r2SCAN+rVV10 shifted to the HSE06 gap gives C₁₄H₁₄CdN₄S₂ (P2₁/c) a refractive index at 589 nm in a direction 49° from the a axis of 1.67, a refractive index (589 nm, 37° from c) of 1.87 and an index of refraction for b-polarized light (589 nm) of 1.99.
r2SCAN+rVV10 shifted to the HSE06 gap gives TcO₃Cl (P2₁/c) a refractive index at 589 nm in a direction 14° from the a axis of 2.15, an index of refraction for b-polarized light (589 nm) of 2.18 and a refractive index (589 nm, 48° from c) of 2.19.
r2SCAN+rVV10 shifted to the HSE06 gap gives GaOBr (Pca21) an index of refraction for a-polarized light (589 nm) of 1.77, an index of refraction for b-polarized light (589 nm) of 1.97 and a refractive index n in the crystallographic c direction at λ = 589 nm of 1.79.
r2SCAN+U shifted to the HSE06 gap gives beta-RbMnCl₃·2H₂O a refractive index at 589 nm in a direction 46° from the a axis of 1.63, a refractive index n at 37° from [010] (λ = 589 nm) of 1.64 and a refractive index (589 nm, 33° from c) of 1.70.
r2SCAN+rVV10 shifted to the HSE06 gap predicts that BaGaBi (P3m1) has a n(E ⊥ c) at 589 nm of 4.07 and a refractive index n in the crystallographic c direction at λ = 589 nm of 4.13.
r2SCAN+U shifted to the HSE06 gap gives CsRb₂MnO₄ (I-42m) a n(E ⊥ c) at 589 nm of 1.79 and a refractive index n in the crystallographic c direction at λ = 589 nm of 1.77.
r2SCAN+rVV10 shifted to the HSE06 gap predicts that Na₄SrSb₂ (R-3m) has a n(E ⊥ c) at 589 nm of 3.69 and a refractive index n in the crystallographic c direction at λ = 589 nm of 3.68.
r2SCAN+rVV10 shifted to the HSE06 gap predicts that C₁₃H₂₂O (P2₁) has an index of refraction for b-polarized light (589 nm) of 1.58, a refractive index (589 nm, 24° from c) of 1.60 and a refractive index at 589 nm in a direction 38° from the a axis of 1.64.
r2SCAN+U shifted to the HSE06 gap predicts that ScWMoO6 (P-31c) has a n(E ⊥ c) at 589 nm of 2.84 and a refractive index n in the crystallographic c direction at λ = 589 nm of 2.81.
r2SCAN shifted to the HSE06 gap predicts that Cu₂GaAlSe₄ (I-4) has a n(E ⊥ c) at 589 nm of 3.02 and a refractive index n in the crystallographic c direction at λ = 589 nm of 2.98.
r2SCAN+rVV10 shifted to the HSE06 gap gives RbK2CdCl5 (Immm) an index of refraction for a-polarized light (589 nm) of 1.65, an index of refraction for b-polarized light (589 nm) of 1.64 and a refractive index n in the crystallographic c direction at λ = 589 nm of 1.65.
r2SCAN+rVV10 shifted to the HSE06 gap predicts that Zn₂TcBr₈ (C2/m) has an index of refraction for b-polarized light (589 nm) of 2.44, a refractive index at 589 nm in a direction 14° from the a axis of 2.59 and a refractive index (589 nm, 14° from c) of 2.75.
r2SCAN+rVV10 shifted to the HSE06 gap gives RnF4 (P21/c) an index of refraction for b-polarized light (589 nm) of 1.62, a refractive index at 589 nm in a direction 17° from the a axis of 1.86 and a refractive index (589 nm, 11° from c) of 1.95.
r2SCAN shifted to the HSE06 gap gives Rb₃GaO₃ (C2/m) a refractive index (589 nm, 38° from c) of 1.70, an index of refraction for b-polarized light (589 nm) of 1.73 and a refractive index at 589 nm in a direction 52° from the a axis of 1.74.
r2SCAN+U shifted to the HSE06 gap gives TlNiF6 (P-1) a refractive index n at 53° from [010] (λ = 589 nm) of 1.70, a refractive index at 589 nm in a direction 42° from the a axis of 1.83 and a refractive index (589 nm, 22° from c) of 1.87.
r2SCAN shifted to the HSE06 gap with spin–orbit coupling predicts that Bi₃SbTe₆ (P2₁/m) has an index of refraction for b-polarized light (589 nm) of 4.36, a refractive index at 589 nm in a direction 29° from the a axis of 4.78 and a refractive index (589 nm, 10° from c) of 4.57.